[r2SCAN+rVV10 shifted to the HSE06 gap] Ag2Br6KSb (R3): direct absorption onset at α = 1 μm⁻¹ = 3.45 eV, computed optical absorption onset relative to E_g = 0.20 eV, direct absorption onset at α = 10 μm⁻¹ = 3.75 eV, linear absorption coefficient (direct transitions, 589 nm) = 0.00 per μm, theoretical maximum power conversion efficiency of a 0.5 μm thick solar cell from direct absorption = 1.7 %
[r2SCAN+rVV10] Y6CrTe2 (P-62m): average QTAIM charge of Y = 1.06 e, average QTAIM charge of Cr = -2.67 e, average QTAIM charge of Te = -1.84 e
[r2SCAN+rVV10 shifted to the HSE06 gap] BrF2GeRb (P21/m): direct absorption onset at α = 1 μm⁻¹ = 4.75 eV, computed optical absorption onset relative to E_g = 0.05 eV, direct absorption onset at α = 10 μm⁻¹ = 4.78 eV, linear absorption coefficient (direct transitions, 589 nm) = 0.00 per μm, theoretical maximum power conversion efficiency of a 0.5 μm thick solar cell from direct absorption = 0.0 %
[r²SCAN] Ca7N2Tl3 (Cmmm): Im ε_inter at ħω = 3 eV = 6.7, Im ε_inter at ħω = 5 eV = 4.7
[r²SCAN] Ga3InPt2 (Pmc21): electronic density of states N(E_F) with SO coupling = 0.32 per eV per atom
[r²SCAN] Ge3Sc (Cmcm) (remark: metallic, and in good metals electrons carry most of the heat): electron thermal conductivity k_e at 300 K (WF law) = 35 W m-1 K-1, B/G ratio = 1.41, speed of sound (longitudinal) = 5.33 km/s, shear wave velocity = 3.22 km/s, Debye velocity = 3.56 km/s, Debye temperature (Θ_D) = 401 K, lower limit of lattice thermal conductivity = 0.94 W m-1 K-1
[r²SCAN] Ba2CaMnN4 (Pbca): average QTAIM charge of Ba = 1.41 e, average QTAIM charge of Ca = 1.47 e, average QTAIM charge of Mn = 1.55 e, average QTAIM charge of N = -1.46 e
[r2SCAN+U] O13P2V4 (P1): shear modulus = 73.6 GPa, elastic modulus = 182 GPa, Poisson's ratio = 0.24, density = 3.91 g/cm³, bulk modulus = 111 GPa, elastic anisotropy (universal index) = 0.58
[r²SCAN] Bi4Ru2O11 (P-1): elastic constant C44 = 29.4 GPa, elastic constant C55 = 30.6 GPa, elastic constant C66 = 77.0 GPa, elastic constant C14 = 1.1 GPa, elastic constant C15 = -16.0 GPa, elastic constant C16 = 0.2 GPa
[r²SCAN] CaBe2As2 (P-3m1): elastic constant C11 = 164 GPa, elastic constant C12 = 30.0 GPa, elastic constant C13 = 33.7 GPa, elastic constant C33 = 155 GPa, elastic constant C44 = 45.1 GPa, elastic constant C14 = 13.4 GPa
[r2SCAN+rVV10 shifted to the HSE06 gap] AgKPaTe3 (Cmcm): n_a(589 nm) = 2.92, n_b(589 nm) = 2.62, refractive index at 589 nm for light polarized along c = 2.92
[r2SCAN shifted to the HSE06 gap + SOC] KNa2NpO5 (Immm): n_a(589 nm) = 1.90, n_b(589 nm) = 1.92, refractive index at 589 nm for light polarized along c = 1.93
[r2SCAN+rVV10] BaPdPtSb2 (I4/mmm), 121Sb Mössbauer spectrum: ⟨δ⟩ relative to InSb = 0.44 mm/s
[r²SCAN] Yb2Zn17 (R-3m): L* = 83, a* = 0.00, CIE 1976 b* coordinate = -5, C* value in CIELAB color space = 5
[r²SCAN] AlY6Zn5 (Cmmm): real part of the dielectric function at 633 nm = 3.5, imaginary part of the dielectric constant at a wavelength of 633 nm = 20
[r²SCAN] F6HfK2 (C2/c): electron effective mass m_e* at 5° from c = 2.8 m_e, effective mass of electrons at an angle of 5° to the normal of the (100) plane = 16 m_e, electron effective mass along b = 16 m_e